Computed values

| compound | space group | system | functional | remark | result |
|---|---|---|---|---|---|
| InGaZnO4 in the amorphous state | - | O atom (neighbours Ga at 1.80 Å (which has 4 O), Ga at 1.92 Å (5 O), In at 2.05 Å (6 O); 3.41 Å from the defect) at an O vacancy (charge +2; the missing O was bonded to 2 Ga and 1 Zn; nearest metals Ga at 2.3 Å, Zn at 2.6 Å, Ga at 3.0 Å, Ga at 3.4 Å and Zn at 3.4 Å) | LAK ΔSCF on r2SCAN geometries | not checked against measurements; a learned potential made the glass; without the cell's charged background, about 0.2 eV higher per unit of positive charge | core-level O 1s binding-energy shift (relative to its element's mean in the defect-free film) -0.38 eV |
| bixbyite In2O3 | - | substitutional Li on the In site (Li(In)), charge -1, spin 1/2, on the In site with 6 O at a mean 2.19 Å, about C1 symmetry, nucleus: In with 6 O at 2.11 to 2.20 Å, 2.17 Å from the atom with the most spin | PBEsol on HSE06 geometries | this charge is never the stable one | quadrupole coupling eQVzz/h of ¹¹⁵In -131 MHz; net spin on the atom (in its Voronoi cell) -0.007 electrons |
| WC | P-6m2 | H migration by the interstitial mechanism | RPBE on rescaled r2SCAN geometries | not checked against measurements | migration barrier for diffusion in three dimensions (without zero-point energy) 1.34 eV; migration barrier for diffusion in three dimensions (with zero-point energy from r2SCAN) 1.35 eV |
| adsorbate-free W(110) | - | O atom (bonded to C, and to W of the surface) of intact adsorbed Mo(CO)6, at a coverage of 0.88/nm² | PBEsol ΔSCF on r2SCAN+rVV10 geometries | not checked against measurements; at best metastable, as a reacted form is lower | core-level O 1s binding-energy shift (relative to O bonded to C in gaseous hexacarbonylmolybdenum, after adding the adsorbate-free surface's work function) -4.08 eV |
| adsorbate-free Ru(0001) | - | surface Ru atom (bonded to 9 Ru, and to O of the adsorbate; level with the adsorbate-free surface's top heavy atom) beside intact adsorbed butanal, at a coverage of 0.99/nm² | RPBE ΔSCF on r2SCAN+rVV10 geometries | its lab check passed, but had no case like this | core-level Ru 3d5/2 binding energy (from the Fermi level, calibrated to one measured line) 279.83 eV; core-level Ru 3d5/2 binding-energy shift (relative to the substrate's own line) -0.16 eV |
| Si(001)-(2×1)-H surface | - | reaction SnH4(g) + H* → SnH3* + H2(g) (exchange with a surface group; the two bonds swap partners) at a surface Ge atom next to Si, 2.36 nm² slab cell | ωB97M-V//r2SCAN+rVV10 | not checked against measurements | activation barrier (from the adsorbed state) 2.20 eV; transition-state energy (relative to the separated reactants) 1.89 eV; reverse barrier (from the adsorbed products) 2.59 eV; overall barrier (largest rise from any state to a later one, desorption included) 2.20 eV |
| 3C-SiC | - | substitutional Ca on the Si site (Ca(Si)), charge state -1, 1 unpaired electron, free-carrier scattering neglected, defect concentration 1 × 10²⁰ cm⁻³ | PBEsol (partly with r2SCAN force constants) + T-matrix and Boltzmann transport | the same calculation in r2SCAN missed its lab check on dopants that give free carriers; the defect's scattering is probably a little low; leaves out scattering by the defect's spin or reorientation; may not be converged in the phonon mesh; from a small supercell, whose images affect the defect strongly; sensitive to a small gap between the defect's levels | lattice thermal conductivity at 300 K (free paths limited by boundaries to 20 nm) 29.2 W/(m K); lattice thermal conductivity at 300 K (free paths limited by boundaries to 100 nm) 62.5 W/(m K); lattice thermal conductivity at 300 K (free paths limited by boundaries to 1000 nm) 96.1 W/(m K) |
| gaseous CH3CNCH(CH3)2 | - | - | ωB97M-V//ωB97X-D3(BJ) | not checked against measurements | adiabatic ionization energy 5.36 eV |
| the gas-phase dissociative ionization e⁻ + TaMe5 → TaMe4 + CH3⁺ + 2 e⁻ | - | - | r2SCAN-D4//ωB97X-D3(BJ) | not checked against measurements; a structure keeps a stray imaginary mode | thermochemical threshold energy at 0 K 12.40 eV |
| pristine β-Si3N4(0001) | - | Al atom (bonded to 3 Cl, and to N of the surface) of intact adsorbed AlCl3, at a coverage of 0.67/nm² | r2SCAN ΔSCF on r2SCAN+rVV10 geometries | not checked against measurements; the surface is metastable, as it has a lower form; at best metastable, as a reacted form is lower | core-level Al 2p3/2 binding-energy shift (relative to Al bonded to 3 Cl in gaseous AlCl3) -1.31 eV; initial-state part of the Al 2p3/2 shift (relative to Al bonded to 3 Cl in gaseous AlCl3) 0.09 eV; final-state (screening) part of the Al 2p3/2 shift (relative to Al bonded to 3 Cl in gaseous AlCl3) -1.40 eV |
| α-GaN | - | N-P pair (N(i)–P(N)), lowest-energy structure taken separately for each charge | DFT (r2SCAN) | not checked against measurements | relaxation volume (charge -1, Fermi level at the valence band top) 22.8 Å³; relaxation volume (charge -1, Fermi level at the conduction band bottom) 17.1 Å³; slope of the formation energy with tensile biaxial strain in the (001) plane (charge -1, Fermi level at the valence band top) -441 meV/%; slope of the formation energy with tensile strain under uniaxial stress along [100] (charge -1, Fermi level at the valence band top, minimum over orientations) -157 meV/%; slope of the formation energy with tensile strain under uniaxial stress along [100] (charge -1, Fermi level at the valence band top, maximum over orientations) -140 meV/% |
| vertical heterostructure of two MoS2 layers beneath one WS2 layer, arranged AbA BaB AcA from the bottom up | - | registry given bottom first, anions in caps, strained to a shared lattice constant a | optB86b-vdW | not checked against measurements | spacing between the facing atomic planes of layers 1 and 2 (from the bottom) 3.056 Å; spacing between the facing atomic planes of layers 2 and 3 (from the bottom) 3.056 Å |
| the reaction MoO(NH2)Cl2* → MoO(HCl)(NH)Cl* on Mo/N-terminated β-Mo2N(001) | - | - | RPBE//rev-vdW-DF2 | this method puts whole depositions too far uphill | reaction energy (each species adsorbed separately) 2.41 eV |
| O vacancy near the amorphous-Al2O3/bixbyite-In2O3(001) interface | - | 1.9 Å into the amorphous Al2O3 from interface 1, total charge +1, reaction: H in the O vacancy → the vacancy + H on a nearby anion | DFT (r2SCAN) | one path at one site in one model; not checked against measurements | forward barrier 2.25 eV; reverse barrier 0.20 eV; reaction energy (final less initial state) 2.06 eV |
| polar orthorhombic (Pca21) HfO2 with Sr on 3.12% of the cation sites and compensating vacancies on 1.56% of the O sites | - | (111) film at +2% biaxial strain, one quasi-random Hf31SrO63 cell, uniform polarization reversal through the tetragonal structure | DFT (PBEsol) | not checked against measurements; the tetragonal structure is no minimum here, so the path may pass by others | switching barrier 46.4 meV per formula unit; energy of the reversed state relative to the start, with the dopants left in place 16.5 meV per formula unit; spontaneous polarization (half the charge switched along c) 44.5 μC/cm² |
| α-Al2O3 | - | substitutional Ge on the Al site (Ge(Al)), 1E20 defects/cc, defect charge +1, free-carrier scattering off | r2SCAN + T-matrix and Boltzmann transport | this method missed its lab check on dopants that give free carriers; the defect's scattering is probably a little low | mean phonon-defect scattering rate from the force-constant change alone (2 THz) 0.012 ns⁻¹; mean phonon-defect scattering rate from the force-constant change alone (3 THz) 0.082 ns⁻¹; mean phonon-defect scattering rate from the force-constant change alone (4 THz) 0.34 ns⁻¹; mean phonon-defect scattering rate from the force-constant change alone (6 THz) 2.8 ns⁻¹; mean phonon-defect scattering rate from the force-constant change alone (8 THz) 12 ns⁻¹; mean phonon-defect scattering rate from the force-constant change alone (12 THz) 47 ns⁻¹ |